PbSiGe2 (space group P2) | PBEsol | DOS near EF (about ±0.2 eV) 0.438 states/eV per atom | mean magnitude of the group velocity on the Fermi surface 9.566 10⁵ m/s
AlInAs2 (space group P-3m1), pressure: 2 GPa | optB88-vdW | DOS near EF (about ±0.2 eV) 0.455 states/eV per atom